Q: What does r2SCAN meta-GGA give for hexagonal MoP (P-6m2, hexagonal) (WC structure, sheared on the (10-10) plane in the [-12-10] direction, all other stresses zero)?
A: The shear force per unit deformed area at 21% shear strain is 17.2 GPa, the shear force per unit deformed area at 22.8% shear strain is 17.1 GPa and the shear force per unit deformed area at 24.5% shear strain is 16.4 GPa.

Q: What does r2SCAN meta-GGA give for cubic InSb (F-43m, cubic) (under (111)[11-2] shear, all other stress components relaxed)?
A: The shear force per unit deformed area at 1.4% shear strain is 0.24 GPa, the shear force per unit deformed area at 3.5% shear strain is 0.60 GPa, the shear force per unit deformed area at 7% shear strain is 1.12 GPa, the shear force per unit deformed area at 10.5% shear strain is 1.57 GPa, the shear force per unit deformed area at 14% shear strain is 1.94 GPa and the shear force per unit deformed area at 17.5% shear strain is 2.25 GPa.

Q: What does DFT (PBEsol) give for orthorhombic Si$_2$N$_2$O (Cmc2$_1$, orthorhombic) (sinoite structure, axes c < b < a, shear on (001) along [010], other stresses relaxed)?
A: The shear force per unit deformed area at 21% shear strain is 21.0 GPa, the shear force per unit deformed area at 21.9% shear strain is 20.9 GPa, the shear force per unit deformed area at 22.3% shear strain is 20.9 GPa, the shear force per unit deformed area at 22.8% shear strain is 20.2 GPa and the shear force per unit deformed area at 24.5% shear strain is 6.41 GPa.

Q: What does r2SCAN meta-GGA give for hexagonal SiC (P6$_3$mc, hexagonal) (6H polytype, pure shear stress on the (0001) plane in the [2-1-10] direction)?
A: The shear force per unit deformed area at 21% shear strain is 30.0 GPa, the shear force per unit deformed area at 24.5% shear strain is 32.6 GPa, the shear force per unit deformed area at 28% shear strain is 34.5 GPa and the shear force per unit deformed area at 31.5% shear strain is 35.0 GPa.

Task: estimate the r2SCAN meta-GGA result for cubic Cu (Fm-3m, cubic) (under (001)[110] shear, all other stress components relaxed) (remark: past the first instability in r2SCAN).
Answer: shear force per unit deformed area at 14% shear strain 9.27 GPa

Task: estimate the DFT (PBEsol) result for cubic ZnTe (F-43m, cubic) (under (111)[11-2] shear, all other stress components relaxed).
Answer: shear force per unit deformed area at 42% shear strain 3.17 GPa, shear force per unit deformed area at 45.5% shear strain 3.16 GPa, shear force per unit deformed area at 49% shear strain 3.14 GPa and shear force per unit deformed area at 52.5% shear strain 3.02 GPa

Task: estimate the DFT (PBEsol) result for tetragonal RuO$_2$ (P4$_2$/mnm, tetragonal) (rutile-type, [001] shear of (110) planes, otherwise stress-free) (remark: past the peak, where the crystal may have given way; past the first instability in r2SCAN).
Answer: shear force per unit deformed area at 28.4% shear strain 26.6 GPa

Q: What does r2SCAN meta-GGA give for rhombohedral PtCoO$_2$ (R-3m, rhombohedral) (delafossite structure, in shear on (0001) along [01-10], other stresses relaxed)?
A: The shear force per unit deformed area at 21% shear strain is 19.5 GPa, the shear force per unit deformed area at 24.5% shear strain is 23.1 GPa, the shear force per unit deformed area at 28% shear strain is 26.7 GPa, the shear force per unit deformed area at 31.5% shear strain is 30.1 GPa, the shear force per unit deformed area at 35% shear strain is 32.7 GPa and the shear force per unit deformed area at 36.8% shear strain is 33.4 GPa.